DFT results

- amorphous mixed oxide of indium, gallium and zinc in the atomic proportions 3:2:1, Ga atom (bonded to 4 O; 3.38 Å from the defect) at an O vacancy holding one H (charge +1; as H on metal; the missing O was bonded to 2 In and 1 Ga; nearest metals In at 1.9 Å, In at 2.1 Å, Ga at 2.7 Å, Ga at 3.1 Å and Ga at 3.4 Å): r2SCAN (remark: not checked against measurements; a learned potential made the glass; without the cell's charged background, about 0.2 eV higher per unit of positive charge; with the core hole its sign may differ) Ga 1s binding energy shift without final-state effects, relative to the Ga average in the defect-free film -0.28 eV, initial-state contribution to the Ga 1s binding energy shift, referenced to the same atom with no defect present -0.19 eV
- amorphous GaZnO_x (Ga/Zn = 2/1), Ga atom (bonded to 4 O; 3.87 Å from the defect) at an O vacancy holding two H (charge +2; as one H on metal and a hydroxyl; the missing O was bonded to 2 Ga and 1 Zn; nearest metals Ga at 1.8 Å, Ga at 1.9 Å, Zn at 3.2 Å, Ga at 3.4 Å and Ga at 3.5 Å): r2SCAN (remark: not checked against measurements; a learned potential made the glass; without the cell's charged background, about 0.2 eV higher per unit of positive charge; with the core hole its sign may differ) Ga 1s binding energy shift without final-state effects, relative to the Ga average in the defect-free film 0.34 eV, initial-state contribution to the Ga 1s binding energy shift, referenced to the same atom with no defect present 0.14 eV
- amorphous GaZnO_x (Ga/Zn = 1/2), Ga atom (bonded to 4 O; 3.16 Å from the defect) at interstitial H (charge -1; as H on metal; nearest metals Zn at 1.6 Å, Zn at 1.7 Å, Zn at 2.9 Å, Zn at 3.1 Å and Ga at 3.2 Å): r2SCAN (remark: not checked against measurements; a learned potential made the glass; usually not the lowest form at this charge; without the cell's charged background, about 0.2 eV higher per unit of positive charge; with the core hole its sign may differ) Ga 1s binding energy shift without final-state effects, relative to the Ga average in the defect-free film -0.40 eV, initial-state contribution to the Ga 1s binding energy shift, referenced to the same atom with no defect present -0.89 eV
- amorphous GaZnO_x (Ga/Zn = 5/1), Ga atom (bonded to 4 O; 3.63 Å from the defect) at interstitial H (charge -1; as H on metal; nearest metals Ga at 1.7 Å, Ga at 1.9 Å, Ga at 2.7 Å, Ga at 3.3 Å and Ga at 3.4 Å): r2SCAN (remark: not checked against measurements; a learned potential made the glass; usually not the lowest form at this charge; without the cell's charged background, about 0.2 eV higher per unit of positive charge; with the core hole its sign may differ) Ga 1s binding energy shift without final-state effects, relative to the Ga average in the defect-free film -0.10 eV, initial-state contribution to the Ga 1s binding energy shift, referenced to the same atom with no defect present -0.34 eV